Computed values

crystal; space group; system; functional; remark; result
BP; F-43m; (111) surface, 18.3 Å slab, cut between atomic planes 1.96 Å apart, with B outermost on one side and P on the other, reconstructed in a cell of 3.21 × 5.55 Å, on the side cut with B outermost, for the B atom 0.17 Å below the outermost atom; DFT (r2SCAN); may depend on the slab's thickness; "net Bader charge 0.51 e; closest B-P contact 1.881 Å"
C (311) surface; Fd-3m; 18.2 Å slab, cut between atomic planes 0.80 Å apart, reconstructed in a cell of 4.36 × 5.03 Å at 107°, for the C atom 0.22 Å below the outermost atom; DFT (r2SCAN); -; "net Bader charge, the lower of its 2 different values -0.12 e; Bader partial charge QB (max. of 2 distinct values) -0.11 e; smaller of the 2 distinct shortest C–C distances 1.363 Å; shortest carbon–carbon separation, upper of 2 distinct values 1.366 Å"